Simulation summary

According to DFT (PBEsol), BaNaO6Ti2 (P4/mmm) has a formation energy from the elements of -2.75 eV/atom.
According to r2SCAN meta-GGA, ZrTiNb2N2 (Pm) has a formation energy from the elements of -1.22 eV/atom.
According to DFT-LDA, Ga4InP5 (R3m) has a formation energy from the elements of -0.35 eV/atom.
At the r2SCAN+rVV10 level, BaLa2O4 (Cmcm) (remark: doubtful: it includes the strain energy of another functional's geometry) shows a formation energy from the elements of -3.45 eV/atom.